* Ca5(BO3)3F in Cm, wavelength: 589: HSE index of refraction at λ = 589 nm (HSE06) 1.64, HSE06 birefringence at 589 nm 0.041